First-principles data

cobalt digermanide (CoGe$_2$) [C2/m], (100) facet, 10.8 Å slab; r2SCAN meta-GGA; average nearest-neighbor distance ⟨d$_{NN}$⟩ 2.390 Å; film thickness (nucleus to nucleus) 9.046 Å; shortest interatomic distance 2.337 Å
Hg1 P1 Sb1 [P3m1], (11$\bar{2}$0) facet, 7.7 Å slab; DFT (PBEsol); average nearest-neighbor distance ⟨d$_{NN}$⟩ 2.586 Å; film thickness (nucleus to nucleus) 6.287 Å; shortest interatomic distance 2.500 Å
In1 Mg5 [R32], (10$\bar{1}$0) facet, 4.7 Å slab; r2SCAN meta-GGA; average nearest-neighbor distance ⟨d$_{NN}$⟩ 3.076 Å; film thickness (nucleus to nucleus) 3.187 Å; shortest interatomic distance 3.052 Å
Fe1 Pt4 Zn1 [P4/mmm], (110) facet, 3.9 Å slab; DFT (PBEsol); average nearest-neighbor distance ⟨d$_{NN}$⟩ 2.560 Å; film thickness (nucleus to nucleus) 2.358 Å; shortest interatomic distance 2.511 Å
Nb1 Sc2 Zn1 [P4/mmm], (110) facet, 8.7 Å slab; r2SCAN meta-GGA; average nearest-neighbor distance ⟨d$_{NN}$⟩ 2.788 Å; film thickness (nucleus to nucleus) 6.812 Å; shortest interatomic distance 2.768 Å
lead iron tantalate (Pb$_2$FeTaO$_6$) [I4/m], (100) facet, 8.4 Å slab; HSE06 hybrid DFT (remark: not the ground state); average nearest-neighbor distance ⟨d$_{NN}$⟩ 2.015 Å; film thickness (nucleus to nucleus) 8.029 Å; shortest interatomic distance 1.800 Å
Ba1 Bi1 Sb1 Zn1 [I4/mmm], (100) facet, 11.3 Å slab; DFT (PBEsol); average nearest-neighbor distance ⟨d$_{NN}$⟩ 2.992 Å; film thickness (nucleus to nucleus) 9.438 Å; shortest interatomic distance 2.611 Å
Pd1 S2 V1 [P$\bar{6}$m2], (11$\bar{2}$0) facet, 4.6 Å slab; r2SCAN meta-GGA; average nearest-neighbor distance ⟨d$_{NN}$⟩ 2.257 Å; film thickness (nucleus to nucleus) 3.415 Å; shortest interatomic distance 2.230 Å
Cs4PtO4, (010) film, about 13 Å thick (on the ordered crystal's own axes), with Se for the outermost O; DFT (PBEsol); average nearest-neighbor distance ⟨d$_{NN}$⟩ 2.396 Å; vertical height h between the lowest and highest atoms 14.00 Å; shortest interatomic distance between a substituted site and the remainder of the film 2.488 Å
Al1 Pt2 Ti1 [P4/mmm], (110) facet, 6.0 Å slab; r2SCAN meta-GGA; average nearest-neighbor distance ⟨d$_{NN}$⟩ 2.614 Å; film thickness (nucleus to nucleus) 4.372 Å; shortest interatomic distance 2.528 Å
As1 Ga4 In1 Sb4 [Imm2], (100) facet, 6.5 Å slab; HSE06 hybrid DFT; average nearest-neighbor distance ⟨d$_{NN}$⟩ 2.592 Å; film thickness (nucleus to nucleus) 4.853 Å; shortest interatomic distance 2.429 Å
Si1 Sr1 Zn1 [P6$_3$/mmc], (11$\bar{2}$0) facet, 6.4 Å slab; r2SCAN meta-GGA; average nearest-neighbor distance ⟨d$_{NN}$⟩ 2.637 Å; film thickness (nucleus to nucleus) 4.518 Å; shortest interatomic distance 2.338 Å